At the DFT (r2SCAN) level, an O atom (bonded to 3 In and 1 Zn; 3.22 Å from the defect) at an O vacancy holding one H (charge -1; as H on metal; the missing O was bonded to 2 In, 1 Ga and 1 Zn; nearest metals In at 2.0 Å, In at 2.2 Å, Zn at 2.5 Å, Ga at 3.0 Å and Zn at 3.1 Å) in amorphous In-Ga-Zn oxide (In:Ga:Zn = 2:1:3) (remark: not checked against measurements; a learned potential made the glass; metals trap two of the electrons, and in HSE06 such forms are almost never as stable as charge +1; without the cell's charged background, about 0.2 eV higher per unit of positive charge; with the core hole its sign may differ) shows a ΔEB(O 1s, initial state) with respect to the pristine-film O average of -0.06 eV and an initial-state O 1s core-level shift (CLS) from the same atom's binding energy in the pristine structure of 0.08 eV. At the DFT (r2SCAN) level, an O atom (bonded to 2 In and 1 Ga; 2.84 Å from the defect) at an O vacancy holding one H (charge -1; as H on metal; the missing O was bonded to 4 In; nearest metals In at 2.0 Å, In at 2.1 Å, In at 2.3 Å, In at 2.4 Å and In at 3.8 Å) in a-InGaO (In:Ga = 1:1) (remark: not checked against measurements; a learned potential made the glass; it may ionize in a larger cell; metals trap two of the electrons, and in HSE06 such forms are almost never as stable as charge +1; without the cell's charged background, about 0.2 eV higher per unit of positive charge; with the core hole its sign may differ) shows a ΔEB(O 1s, initial state) with respect to the pristine-film O average of -0.41 eV and an initial-state O 1s core-level shift (CLS) from the same atom's binding energy in the pristine structure of -0.03 eV. According to DFT (r2SCAN), an O atom (bonded to 3 In; 3.24 Å from the defect) at an O vacancy holding two H (charge 0; as two H on metals; the missing O was bonded to 1 In and 2 Ga; nearest metals Ga at 2.0 Å, Ga at 2.1 Å, In at 2.4 Å, In at 2.9 Å and Ga at 3.6 Å) in a-InGaO (In:Ga = 2:1) (remark: not checked against measurements; a learned potential made the glass; with the core hole its sign may differ) has a ΔEB(O 1s, initial state) with respect to the pristine-film O average of 0.09 eV and an initial-state O 1s core-level shift (CLS) from the same atom's binding energy in the pristine structure of -0.10 eV. At the DFT (r2SCAN) level, an O atom (bonded to 1 In and 2 Ga; 2.82 Å from the defect) at interstitial H (charge +1; as a hydroxyl; nearest metals Ga at 2.4 Å, In at 2.8 Å, Ga at 2.8 Å, In at 3.0 Å and Ga at 3.1 Å) in a-InGaO (In:Ga = 1:2) (remark: not checked against measurements; a learned potential made the glass; without the cell's charged background, about 0.2 eV higher per unit of positive charge; with the core hole its sign may differ) shows a ΔEB(O 1s, initial state) with respect to the pristine-film O average of -0.06 eV and an initial-state O 1s core-level shift (CLS) from the same atom's binding energy in the pristine structure of 0.10 eV. At the DFT (r2SCAN) level, an O atom (bonded to 4 In; 3.33 Å from the defect) at interstitial H (charge +1; as a hydroxyl; nearest metals Zn at 2.4 Å, In at 2.6 Å, In at 2.8 Å, In at 2.9 Å and In at 3.0 Å) in amorphous In-Zn oxide (In:Zn = 2:1) (remark: not checked against measurements; a learned potential made the glass; the structure isn't a minimum in HSE06; without the cell's charged background, about 0.2 eV higher per unit of positive charge; with the core hole its sign may differ) shows a ΔEB(O 1s, initial state) with respect to the pristine-film O average of 0.45 eV and an initial-state O 1s core-level shift (CLS) from the same atom's binding energy in the pristine structure of 0.04 eV. At the DFT (r2SCAN) level, an O atom (bonded to 3 In and 1 Ga; 2.69 Å from the defect) at interstitial H (charge -1; as a hydroxyl; nearest metals Ga at 2.4 Å, In at 2.5 Å, Ga at 2.5 Å, Zn at 2.6 Å and Zn at 2.6 Å) in amorphous indium gallium zinc oxide with an atomic ratio of In:Ga:Zn = 5:1:6 (remark: not checked against measurements; a learned potential made the glass; it may ionize in a larger cell; metals trap two of the electrons, and in HSE06 such forms are almost never as stable as charge +1; includes a lasting rearrangement of the glass; without the cell's charged background, about 0.2 eV higher per unit of positive charge; with the core hole its sign may differ) shows a ΔEB(O 1s, initial state) with respect to the pristine-film O average of 0.20 eV and an initial-state O 1s core-level shift (CLS) from the same atom's binding energy in the pristine structure of -0.32 eV. At the DFT (r2SCAN) level, an O atom (bonded to 2 Ga and 2 Zn; 2.59 Å from the defect) at an O vacancy with one H 4.0 Å away (charge -1; as H on metal; the missing O was bonded to 2 Ga and 2 Zn; the metals nearest to the vacant site are Ga at 1.3 Å, Zn at 1.8 Å, Zn at 2.0 Å, Zn at 3.1 Å and Ga at 3.6 Å) in amorphous In-Ga-Zn oxide (In:Ga:Zn = 1:3:6) (remark: not checked against measurements; a learned potential made the glass; metals trap two of the electrons, and in HSE06 such forms are almost never as stable as charge +1; includes a lasting rearrangement of the glass; without the cell's charged background, about 0.2 eV higher per unit of positive charge; with the core hole its sign may differ) shows a ΔEB(O 1s, initial state) with respect to the pristine-film O average of 0.66 eV and an initial-state O 1s core-level shift (CLS) from the same atom's binding energy in the pristine structure of 0.10 eV. At the DFT (r2SCAN) level, an O atom (bonded to 4 In; 2.87 Å from the defect) at an O vacancy (charge +2; the missing O was bonded to 3 In; nearest metals In at 2.3 Å, In at 2.5 Å, In at 2.8 Å, In at 3.2 Å and In at 3.2 Å) in a-InZnO (In:Zn = 5:1) (remark: not checked against measurements; a learned potential made the glass; without the cell's charged background, about 0.2 eV higher per unit of positive charge; with the core hole its sign may differ) shows a ΔEB(O 1s, initial state) with respect to the pristine-film O average of 0.16 eV and an initial-state O 1s core-level shift (CLS) from the same atom's binding energy in the pristine structure of 0.45 eV. At the DFT (r2SCAN) level, an O atom (bonded to 2 Ga and 1 Zn; 3.20 Å from the defect) at an O vacancy holding one H (charge -1; as H on metal; the missing O was bonded to 1 In, 1 Ga and 1 Zn; nearest metals Ga at 1.7 Å, In at 2.0 Å, Zn at 2.2 Å, Ga at 3.2 Å and Ga at 3.7 Å) in amorphous indium gallium zinc oxide with an atomic ratio of In:Ga:Zn = 1:4:1 (remark: not checked against measurements; a learned potential made the glass; metals trap two of the electrons, and in HSE06 such forms are almost never as stable as charge +1; without the cell's charged background, about 0.2 eV higher per unit of positive charge; with the core hole its sign may differ) shows a ΔEB(O 1s, initial state) with respect to the pristine-film O average of -0.12 eV and an initial-state O 1s core-level shift (CLS) from the same atom's binding energy in the pristine structure of 0.18 eV. According to DFT (r2SCAN), an O atom (bonded to 1 In and 3 Zn; 2.87 Å from the defect) at two interstitial H from a split H2 (charge 0; as one H on metal and a hydroxyl; the metals nearest to either H are Zn at 1.7 Å, Zn at 1.7 Å, Zn at 2.3 Å, Zn at 2.4 Å and Zn at 2.6 Å) in amorphous In-Zn oxide (In:Zn = 1:5) (remark: not checked against measurements; a learned potential made the glass; with the core hole its sign may differ) has a ΔEB(O 1s, initial state) with respect to the pristine-film O average of 0.74 eV and an initial-state O 1s core-level shift (CLS) from the same atom's binding energy in the pristine structure of 0.28 eV. According to DFT (r2SCAN), an O atom (bonded to 1 In, 1 Ga and 1 Zn; 2.71 Å from the defect) at interstitial H (charge +1; as a hydroxyl; nearest metals Zn at 2.3 Å, Ga at 2.5 Å, Zn at 2.5 Å, In at 2.7 Å and Ga at 2.9 Å) in amorphous indium gallium zinc oxide with an atomic ratio of In:Ga:Zn = 2:1:2 (remark: not checked against measurements; a learned potential made the glass; without the cell's charged background, about 0.2 eV higher per unit of positive charge; with the core hole its sign may differ) has a ΔEB(O 1s, initial state) with respect to the pristine-film O average of -0.40 eV and an initial-state O 1s core-level shift (CLS) from the same atom's binding energy in the pristine structure of -0.19 eV. At the DFT (r2SCAN) level, an O atom (bonded to 3 Ga; 2.81 Å from the defect) at an O vacancy (charge +2; the missing O was bonded to 3 Ga; nearest metals Ga at 1.8 Å, Ga at 2.0 Å, Ga at 2.3 Å, Ga at 2.5 Å and Ga at 3.2 Å) in a-InGaO (In:Ga = 1:5) (remark: not checked against measurements; a learned potential made the glass; includes a lasting rearrangement of the glass; without the cell's charged background, about 0.2 eV higher per unit of positive charge; with the core hole its sign may differ) shows a ΔEB(O 1s, initial state) with respect to the pristine-film O average of 0.60 eV and an initial-state O 1s core-level shift (CLS) from the same atom's binding energy in the pristine structure of 0.41 eV.